{"formula": "CH2CHCH(ads) → C2H2(ads) + CH2(ads) on NiAl(100) with Al termination", "xc": "rev-vdW-DF2", "remark": "this method missed its lab check", "activation barrier relative to the adsorbed reactant [eV]": 1.24}